Simulation summary

CrAsTe (space group P213), neutral As-on-Cr antisite, 24-atom cell by DFT-r2SCAN → net spin moment of the cell 21 μB, largest spin moment on one atom 3.132 μB
orthorhombic CsLiFeS2 (space group Cmme, No. 67), Br replacing S, 1/12 substitution by DFT-PBEsol → net spin moment of the cell 23 μB, largest spin moment on one atom 3.144 μB
RuC4O4 (space group Ibam), B substituting for C (site 1 of 2), 1 in 16 by DFT-HSE06 (remark: doubtful) → net spin moment of the cell 0.000 μB, largest spin moment on one atom 0.000 μB
hexagonal Ba3RhC3N3 (space group P63/m, No. 176), B replacing C, 1/12 substitution by HLE16 → net spin moment of the cell 0.999 μB, largest spin moment on one atom 0.209 μB
orthorhombic HMnNiO3 (space group Cmc21, No. 36), neutral Ni vacancy, cell size N_atoms = 24 by DFT-r2SCAN → net spin moment of the cell 2 μB, largest spin moment on one atom 3.284 μB
triclinic BaRh2F12 (space group P-1, No. 2), O replacing F (site 2 of 6), 1/24 substitution by DFT (LDA) (remark: doubtful: the moment doesn't fit the electron count, so bands are partly filled on this k-mesh) → net spin moment of the cell 8.817 μB, largest spin moment on one atom 1.137 μB
trigonal Rb2NaRhBr6 (space group P-3m1, No. 164), neutral Rb vacancy, cell size N_atoms = 30 by DD-PBE0 → net spin moment of the cell 1 μB, largest spin moment on one atom 0.281 μB
zinc-blende GaAs (space group F-43m), Ru substituting for Ga, 1 in 16 by DFT (LDA) (remark: doubtful) → net spin moment of the cell 0.300 μB, largest spin moment on one atom 0.111 μB
ilmenite-type ZnTiO3 (space group R-3, No. 148), Ir replacing Ti, doped with 25% iridium by DFT-PBEsol → net spin moment of the cell 1 μB, largest spin moment on one atom 0.474 μB
YbCrO3 (space group Pnma), N substituting for O (5-fold site), 1 in 24 by DFT-PBEsol (remark: 4f levels left out; 4f moments left out) → net spin moment of the cell 23 μB, largest spin moment on one atom 2.727 μB
trigonal KNaTeBr6 (space group P312, No. 149), neutral Br vacancy, cell size N_atoms = 27 by DFT-r2SCAN → net spin moment of the cell 1 μB, largest spin moment on one atom 0.399 μB
orthorhombic Zn3STe2 (space group C222, No. 21), Al replacing Zn (next to 4 Te), 1/12 substitution by DFT-HSE06 (remark: doubtful) → net spin moment of the cell 0.039 μB, largest spin moment on one atom 0.002 μB